Calculated properties

## Al5Se8 in F-43m, No. 216
PBEsol results
energy of formation: -0.76 eV per atom

## TaTi5C6 in C2/m, No. 12
r²SCAN results
energy of formation: -0.98 eV per atom

## Zn4Pd4La3 in Immm, No. 71
r²SCAN results
energy of formation: -0.72 eV per atom

## WTaB in Cm, No. 8
r²SCAN results
energy of formation: -0.47 eV per atom